Calculated properties

dissociative ionization of gas-phase C<sub>2</sub>F<sub>5</sub>CN by electron impact to give CF<sub>3</sub>CFCN⁺ + F + 2e⁻, parent molecule: pentafluoropropionitrile; ωB97M-V//ωB97X-D3(BJ); thermochemical threshold energy at 0 K: 14.74 eV
B1 magnesia, Ga on the Mg site (Ga<sub>Mg</sub>), [defect] = 1×10²⁰ cm⁻³, q = +1, ignoring scattering from mobile carriers; r2SCAN + T-matrix and Boltzmann transport (remark: this method missed its lab check on dopants that give free carriers; the defect's scattering is probably a little low); reduction of the lattice thermal conductivity at 300 K: 18 %; added thermal resistivity at 300 K: 4.0 m K/kW